First-principles data

crystal & system & method & remark & ΔBE(Si 2p) vs. the interior mean of defect-free amorphous SiO₂ [eV] \\
\hline
polar-oriented GaN with SiO₂ overlayers & added Si atom (bonded to 3 N at 1.77 to 1.81 Å; 0.8 Å into the GaN from the interface at the Ga face (0001) of GaN) at a Ga dangling bond (backed by three N) with Si in place of the Ga (charge +1; spin moment 1 μB; 0.8 Å into the GaN from the interface at the Ga face (0001) of GaN) in a stack & HSE06 ΔSCF & atoms' shifts narrowly missed their lab check; one small model of the interface; the mean of any spin-split line; the frozen core made Si's shifts 12% too large in test molecules; includes this model's interface dipole & -0.63 \\